DFT results

Q: What does optB88-vdW give for ordered KSnTe0.5Se2.5 (P1, no. 1)?
A: The theoretical minimum direct energy gap is 1.127 eV.

Task: estimate the HSE06 result for AgCuSc2Se4 (I-4, no. 82) (at 4 GPa).
Answer: theoretical minimum direct energy gap 2.599 eV